formula	space group	case	functional	substitution energy [eV]
Hf5Si3	P63/mcm	Ge substituting for Si, 1 in 18	r²SCAN	0.12